Calculated properties

compound; system; theory; remark; result
hydroxylated β-Ga2O3(010) (5.8 terminal OH/nm², 5.8 bridging OH/nm²); "Cl atom (in Cl3Ti; bonded to Ti; accepting an H bond from O) of the adsorbed product of the step O-H* + TiCl4 → O-TiCl3* + HCl, areal coverage of 0.73 per square nanometer"; r2SCAN ΔSCF on r2SCAN+rVV10 geometries; "its lab check passed, but had no case like this; the product may have lower forms"; Cl 2p3/2 core ionization energy (relative to the vacuum level of the surface with no adsorbate, calibrated using one experimental peak) 204.00 eV
gaseous As(OH)(OiPr)2; name: hydroxydiisopropoxyarsine; binary-encounter-Bethe (BEB) theory on G0W0 levels//ωB97X-D3(BJ); not checked against measurements; "k_iz (Maxwellian, T_e = 2 eV) 4.1e-16 m³/s; k_iz (Maxwellian, T_e = 3 eV) 3.9e-15 m³/s; k_iz (Maxwellian, T_e = 5 eV) 2.9e-14 m³/s; k_iz (Maxwellian, T_e = 10 eV) 1.7e-13 m³/s"
(CH3)3CNH2(ad) on an Ir(111) slab preloaded with 3.1 acac ligands per nm²; 1.61 nm² cell, acac: acetylacetonate; rev-vdW-DF2; "the layer rearranges into a higher form than its reference, and a lower one may exist; the layer has a lower arrangement that the search missed; the search may have missed a lower arrangement of the layer"; "minimum bond length from adsorbed-species nitrogen to surface iridium 2.19 Å; r_max(C–C), adsorbate-internal bonds 1.54 Å; intra-adsorbate C–N bond length 1.51 Å"
BH2OC(CF3)(CHC(CF3)(O))(a) → BHOC(CF3)(CHC(CF3)(O))(a) + H(a) on rhodium(211); -; harmonic transition-state theory on r2SCAN+rVV10//rev-vdW-DF2; "the same calculation in rev-vdW-DF2 missed its lab check on barriers; a lower, chelated state may have been missed; the slab's lower magnetic state isn't used"; "log10 of the forward rate constant in s⁻¹ at 200 °C 10.9; log10 of the forward rate constant in s⁻¹ at 300 °C 11.4; log10 of the forward rate constant in s⁻¹ at 400 °C 11.7"
layered hexagonal (held flat) GaN with Be on 8.33% of the cation sites and Ge on 8.33% of the cation sites; stress-free, one quasi-random Ga40Be4Ge4N48 cell; HSE06 on r2SCAN+rVV10 geometries; not checked against measurements; energy difference from the wurtzite phase, E − E_wurtzite 451.5 meV per formula unit
Ru(0001) with 1 ML of H in fcc sites; "N atom (bonded to 2 C and Si; N-C 1.48 Å, N-Si 1.77 Å) of intact adsorbed SiH2(NEt2)2, areal coverage of 0.63 per square nanometer"; RPBE ΔSCF on r2SCAN+rVV10 geometries; "not checked against measurements; at best metastable, as a reacted form is lower"; core-level N 1s binding-energy shift (relative to N bonded to 2 C and Si in gaseous SiH2(NEt2)2, after adding the adsorbate-free surface's work function) -0.52 eV
amorphous indium gallium oxide with an atomic In:Ga ratio of 2:1; "In atom (bonded to 6 O; 3.12 Å from the defect) at interstitial H (charge +1; as a hydroxyl; nearest metals Ga at 2.6 Å, In at 2.7 Å, In at 2.8 Å, In at 2.8 Å and Ga at 3.1 Å)"; HSE06 on r2SCAN geometries; "such values missed their lab check, which had only other elements; a learned potential made the glass"; ¹¹⁵In C_Q -235 MHz
clean rutile TiO2(110); ordered monolayer of the carboxylic acid C12H24O2 (R-COOH → RCOO* + H*, R = undecyl, H* on a surface anion), 2.61 molecules/nm², 1 per cell; rev-vdW-DF2; sensitive to the slab's thickness; "number of tail bonds in the gauche conformation 0 per cell; average number of bonds formed with the substrate 2 per molecule; average O(molecule)–Ti(surface) bond distance 2.08 Å"